First-principles data

DFT-HSE06 run on Ga replacing Si near the interface of an amorphous SiO2 layer on amorphous InGaZnO4, 1.8 Å into the amorphous SiO2 from interface 2, at a site bonded to 4 O (remark: one site in one model; a metastable level; not converged with the cell's size; this method missed its lab check) finished: ε(0/-1) − E_VBM, a-InGaZnO4 = 0.82 eV, conduction band minimum of amorphous InGaZnO4 minus the (0/-1) charge transition level = 1.80 eV, ε(0/-1) − E_VBM, a-SiO2 = 1.86 eV, conduction band minimum of amorphous SiO2 minus the (0/-1) charge transition level = 5.61 eV